| crystal | symmetry | method | remark | result |
|---|---|---|---|---|
| tetragonal AgAlCu2S4 | I-42m, tetragonal | DFT-PBEsol | - | density of states within about 0.2 eV of the Fermi level 0.716 states/eV per atom; shear modulus (Hill average) 15.50 GPa; Young's modulus (Hill average) 43.86 GPa; elastic constant C11 95.30 GPa; elastic constant C12 85.75 GPa; elastic constant C13 77.77 GPa |
| Heusler ZrPd2Al | Fm-3m | DFT-HSE06 | doubtful: the k-mesh, or the interpolation on it, may be too coarse | density of states within about 0.2 eV of the Fermi level 0.544 states/eV per atom |